First-principles data

We ran DFT-PBEsol on the (11-20) surface of Ir3RhCo4 (R3m) (5.3 Å film) and found that its density of states N(E) averaged over approximately E_F ± 0.2 eV is 1.415 states/eV per atom, its spin polarization around the Fermi energy is -19.75 % and its maximum local spin moment is 1.897 μB.

When an I dopant on a Te site (4-fold site) in CsAlTe2 (C2, monoclinic) (substituted fraction x = 1/16) is calculated with hybrid DFT (HSE06) (remark: doubtful: it includes the strain energy of another functional's geometry), the substitution energy is 0.97 eV.

When Zn3GaAlN4 (Cc, monoclinic) is calculated with DFT (r2SCAN), the unit cell dimension a is 14.27 Å, the length of lattice vector b is 6.442 Å, the length of lattice vector c is 5.643 Å and the angle between the a and c axes of the conventional cell is 100.8 °.

We ran DFT-PBEsol on the La3Cr2N6 (101) surface (I4/mmm, tetragonal) (3.7 Å thick) and found that its mean nearest-neighbour (NN) spacing is 1.996 Å, its film thickness (nucleus to nucleus) is 3.001 Å and its shortest interatomic distance d_min is 1.793 Å.